Simulation summary

r²SCAN+rVV10 gives FRb3S2 in #176 an E_form of -1.70 eV/atom.
r2SCAN predicts that Mo2N6W in #166 has an E_form of -0.28 eV/atom.
r²SCAN+rVV10 predicts that InPt2ScTe5 in #166 has an E_form of -0.69 eV/atom.
r2SCAN gives CaIr5Si3 in #11 an E_form of -0.78 eV/atom.
r2SCAN predicts that AuAl in Cmcm has an E_form of -0.36 eV/atom. In experiments on AuAl (phase not stated), the formation enthalpy is -18.5 kcal/mol (298 K).
r²SCAN+rVV10 gives ZnSnWSe5 in P1 an E_form of -0.57 eV/atom.
r²SCAN+rVV10 predicts that MgSnSe in P3m1 has an E_form of -0.92 eV/atom.
r2SCAN gives Cr5Ge in #164 an E_form of 0.02 eV/atom.
r²SCAN+rVV10 predicts that BiMoSbSe5 in #55 has an E_form of -0.33 eV/atom.
HSE06+D3 predicts that Ti8OsCu2Te in P-1 has an E_form of -0.32 eV/atom.
r²SCAN+rVV10 gives O7Si2W in #4 an E_form of -2.75 eV/atom.
r2SCAN predicts that Nb4O5 in #65 has an E_form of -2.39 eV/atom.
r²SCAN+rVV10 gives La2Ni2Se5 in #11 an E_form of -1.40 eV/atom.
r²SCAN+rVV10 predicts that Cu4CrSe5 in P-3m1 has an E_form of -0.33 eV/atom.
r2SCAN predicts that Mg4Na4Pb3 in #47 has an E_form of -0.16 eV/atom.
r2SCAN gives GaN5Zr3 in #12 an E_form of -1.50 eV/atom.